At the r2SCAN+rVV10 level, 4-layer GaSe with stacking sequence AbbA-BccB-CaaC-BccB (sites labeled bottom to top, uppercase for anions and lowercase for cations) (remark: not checked against measurements) shows a binding energy per pair of adjacent layers of 15.01 meV/Å², a potential step (top vacuum minus bottom vacuum) of -17.6 mV and a 2D electric polarization along the upward surface normal of -0.156 pC/m.